First-principles data

PET-OMAD-S (machine-learned potential) run on Au3Bi2H3La3Sb (space group R3) finished: volume per atom = 20.9 Å³/atom
DFT-HSE06 run on CaScLi2Ga2 (space group P-3m1) finished: electronic density of states near the Fermi level (within about 0.2 eV) = 0.449 states/eV per atom, GH = 29.47 GPa, E_Hill = 71.37 GPa, c11 = 102.9 GPa, c12 = 20.89 GPa, c13 = 12.86 GPa
r²SCAN+rVV10 run on CaPbSr2Te4 (space group P2/m) (remark: doubtful: it includes the strain energy of another functional's geometry) finished: formation energy per atom = -1.61 eV per atom
r²SCAN+D3(BJ) run on AlCdCl4 (space group P-1) finished: volume per atom = 27.1 Å³/atom